Simulation summary

Crystal & Symmetry & Functional & Result \\
\hline
Au$_{2}$SbAsTe$_{2}$ & P2$_{1}$ & HSE06 & computed band gap 0.75 eV \\
Sc$_{2}$SCl$_{2}$ & P$\bar{3}$m1 & r2SCAN+rVV10 & bulk modulus 38 GPa \\
Y2SbTe4 & Cmcm & optB86b-vdW & net moment 0.00 μB/atom \\
La4InS3 & Pm-3m & r2SCAN & resistivity at 300 K of a square wire 8 nm wide in r2SCAN 50.0 μΩ cm \\